amorphous Si3N4 with 4.3 NH2 and 4.3 NH per nm², carrying the product of N-H* + Ru(cymene)(chd) → N-Ru(cymene)(chd·H)*, reaction Ru(cymene)(chd·H)* + H2 → RuH(cymene)(chd·H)* + H* (with that H on an atom that held the fragment), 10 Pa gas pressure, 1.16 nm² cell
functional: transition-state theory on rev-vdW-DF2//r2SCAN+rVV10
remark: not checked against measurements; a lower path may exist; its edge-sharing tetrahedra may be unusually reactive; one patch of a glass that a learned potential made; the product can fall back, so it assumes a further step that takes 1 s; the reference surface relaxed to a lower form; the slab has a lower form; the surface rearranged as it relaxed; with estimated vibrations
log10 of the site-normalised net rate (s⁻¹) at 150 °C, parallel reactions not considered: -15.3
log10 of the site-normalised net rate (s⁻¹) at 250 °C, parallel reactions not considered: -14.6
log10 of the site-normalised net rate (s⁻¹) at 350 °C, parallel reactions not considered: -14.1
log10 of the site-normalised net rate (s⁻¹) at 450 °C, parallel reactions not considered: -13.7

amorphous Al2O3 with 7.2 F per nm², reaction Mo(PhEt)2 → Mo(PhEt)* + PhEt (Mo(PhEt)2 = bis(ethylbenzene)molybdenum), 2.22 nm² cell
functional: r2SCAN+rVV10
remark: this method missed its lab check on barriers; a higher saddle may lie on the way; a lower path may exist; one patch of a glass that a learned potential made; the saddle covers only part of the step; the slab has a lower form
ΔE‡ (from the adsorbed state): 2.33 eV